According to DFT-r2SCAN, the (1 0 1) surface plane of AgZn₄ (space group I4/mmm) (8.2 Å thin film) has a calculated band gap of 0.00 eV. According to DFT-HSE06, the (0001) surface plane of Sc₄Ir₂Rh (space group R3̄m) (14.6 Å thin film) has a calculated band gap of 0.00 eV. At the HISS level, SrRuTeO₆ (space group P312) shows a calculated band gap of 3.04 eV. According to DFT-HSE06, the (010) surface of YNb2O6 (space group C2/m) (5.7 Å film) has a calculated band gap of 0.00 eV. At the r²SCAN+SOC level, the (11-20) surface of CaYRh4Sn2 (space group P-6m2) (4.4 Å film) shows a calculated band gap of 0.00 eV. At the DFT (LDA) level, Ni2Cu3Al3 (space group P-62m) shows a calculated band gap of 0.00 eV. At the vdW-DF3-opt2 level, the (1 0 0) surface plane of Ir₄Ni (space group I4/m) (14.9 Å thin film) shows a calculated band gap of 0.00 eV. According to DFT-PBEsol, the (0 1 0) surface plane of Cd₂HgTe₃ (space group Pmn2₁) (13.8 Å thin film) has a calculated band gap of 1.04 eV.